DFT results

BeZn3S2Se2 in Cmm2 (under biaxial strain of +1% in the (001) plane, other dimensions fixed) was studied in DD-PBE0, where its theoretical band gap equals 3.30 eV. Within DFT (PBEsol), ZrMoN in P4/nmm (+1% axial strain in the [110] direction) is found to have a theoretical band gap of 0.00 eV. Sc2TeSeH2 in P-6m2 was studied in MS2, where its theoretical band gap equals 1.10 eV. HgAs2 in P-3m1 was studied in LDA+SOC, where its theoretical band gap equals 0.00 eV. RhAgCu4 in F-43m was studied in optB86b-vdW, where its theoretical band gap equals 0.00 eV. HfNb3S6 in R-3 was studied in DD-r²SCANH, where its theoretical band gap equals 1.10 eV. When unstrained Ta2Si (I4/mcm) is measured, the band gap is 0 eV (metallic, no gap). Within vdW-DF3-opt2, ditantalum silicide (Ta2Si) in I4/mcm ((001) in-plane biaxial strain of +3%) is found to have a theoretical band gap of 0.00 eV. Within DD-r²SCANH, GaAl2PAs2 in I-4m2 (-2% axial strain in the [001] direction) is found to have a theoretical band gap of 2.11 eV.